compound, space group, method, clamped-ion dielectric permittivity ε(∞), lowest optical phonon frequency at Γ [1/cm], ω_max(Γ) with LO–TO splitting [1/cm]
Li2Be(CN2)2, "P42/mcm, no. 132", HSE06, 2.59, 64, 2308